First-principles data

[TM] Hf4N in Pm-3m, cubic: V/N = 18 A^3/atom